According to DFT (r2SCAN), Li2ZnSnTe4 [I-42m, No. 121] has a theoretical energy band gap of 0.92 eV. According to DFT (r2SCAN), a neutral O vacancy defect in YCu3Ni4O12 [Im-3, No. 204] (O-rich limit) has a formation energy E_f of 1.89 eV. At the RPBE level, the (001) facet of Rb3Sn4 [Immm, No. 71] (remark: relaxed again to a volume 10% larger than its try's) shows an energy of hydrogen adsorption with the revised Perdew–Burke–Ernzerhof (RPBE) functional of 0.11 eV, an energy of adsorption of OH (GGA-RPBE) of -0.43 eV and an E_ads(H) − E_ads(OH) (RPBE) of 0.53 eV. At the DFT (r2SCAN) level, LiNb8O14 [Pmc21, No. 26] shows an atomic volume of 12.3 Å3/atom. At the hybrid DFT (HSE06) level, SrZrGe2O7 [C2, No. 5] shows a heat of formation of -2.54 eV/atom. At the DFT (r2SCAN) level, pseudowollastonite-type BaGeO3 [C2/c, No. 15] shows an elastic shear modulus of 30 GPa and an E of 78 GPa. According to DFT (r2SCAN), NiSbS3 [C2/m, No. 12] has a bulk modulus B of 39 GPa. According to DFT (r2SCAN), RbFe2P2 [I4/mmm, No. 139] (NSP calculation) has a heat of formation of -0.39 eV/atom. At the hybrid DFT (HSE06) level, Nb2Pd3Se8 [Pbam, No. 55] shows a theoretical energy band gap of 0.91 eV. At the DFT (r2SCAN) level, SrHfP2 [R-3m, No. 166] shows an energy cost of the most favourable interchange of two atoms of different species of 2.34 eV. At the DFT (r2SCAN) level, the (111) surface of Cu3VSe4 [P-43m] (remark: may be polar) shows a surface energy σ of 0.61 J/m2. According to DFT (r2SCAN), the (010) facet of Sr2VN3 [C2/c, No. 15] has a surface energy σ of 0.72 J/m2. According to DFT (r2SCAN), the (221) facet of AgSi15B8P8 [C2, No. 5] has a surface energy σ of 1.56 J/m2. At the r²SCAN+rVV10 level, CoMo3Sb4O4F36 [P1, No. 1] shows a heat of formation of -2.37 eV/atom. At the DFT (r2SCAN) level, CrOs3 [P63/mmc, No. 194] shows a bulk modulus B of 336 GPa. At the DFT (r2SCAN) level, Sc3Al [P63/mmc, No. 194] shows a bulk modulus B of 69 GPa. At the r²SCANh level, Sr8Pt8PoTe7O48 [P312, No. 149] shows a density ρ of 6.72 g cm⁻³ and an energy relative to the most stable decomposition products of 1 meV/atom. According to DFT (r2SCAN), Ti2ZnN [Cmcm, No. 63] (remark: +1.16 eV on another face) has an E_ads(H) − E_ads(OH) (r²SCAN) of 0.80 eV. At the r²SCAN+rVV10 level, BiInTe [P-3m1] shows an atomic volume of 36.5 Å3/atom. At the DFT (r2SCAN) level, Er5NiPb3 [P63/mcm] shows a heat of formation of -0.65 eV/atom. At the r²SCAN+rVV10 level, ordered Ga0.5Al0.5Bi [I-42d, No. 122] shows an elongation of the equilibrium morphology of 1.05, a flatness of the equilibrium crystal shape of 1, a Wulff-averaged surface energy of 0.565 J/m2, a nanoparticle formation energy (size 5 nm) of 0.162 eV/atom and a degree of sphericity of the equilibrium crystal habit of 0.94. At the DFT (r2SCAN) level, the (11-21) facet of Zr6CuBi2 [P-62m, No. 189] shows a surface energy σ of 1.52 J/m2. At the r²SCAN+rVV10 level, bismuthinite (Bi2S3) [Pnma, No. 62] shows a hydrogenic acceptor ionization energy EA of 9.0 meV, an effective Bohr radius of a hydrogenic acceptor of 14.0 Å and a static permittivity εs in the screened Coulomb potential of a point charge of 57.0. According to the study of adsorption in HSE06 (starting from r²SCAN's structures), the (110) facet of Ta2Nb2Ru [I4/mmm, No. 139] has a H adsorption energy (HSE06) of -1.171 eV. At the hybrid DFT (HSE06) level, Ba2CoSi2O7 [P-421m] shows a theoretical energy band gap of 4.71 eV. According to DFT (r2SCAN), the (110) facet of Ce2Ni21B6 [Fm-3m, No. 225] (NSP calculation) has a work function of 4.46 eV. According to DFT (r2SCAN), ZrNbSi [Pnma] has a density ρ of 6.50 g cm⁻³, an energy relative to the most stable decomposition products of -51 meV/atom, a cohesive energy (E_coh) of 6.41 eV/atom and a DOS(EF) of 0.56 per eV per atom. At the DFT (r2SCAN) level, the (110) facet of VMo4Ge3 [I4/mcm, No. 140] (remark: on (110), next to Mo) shows a kinetic barrier to dissociation of surface-bound NH3 with the r2SCAN meta-GGA of 1.13 eV, a DFT-r2SCAN energy of side-by-side NH3 dissociation products of -1.15 eV and a r2SCAN saddle-point energy for NH3 dissociation of -0.29 eV. According to DFT (r2SCAN), the (10-10) facet of NiGa15Si16O48 [P31m, No. 157] has a surface energy σ of 1.35 J/m2. According to r²SCAN+rVV10, BaSrTa2O7 [Immm] has a heat of formation of -3.38 eV/atom. At the derived from the filling of voids (a learned potential's choice of filling) level, NaV2O4 [C2/c] shows a gravimetric capacity when filled with Li of 137 mAh/g. According to vdW-DF-cx, BaPbO2 [C2/c, No. 15] has a density ρ of 8.03 g cm⁻³.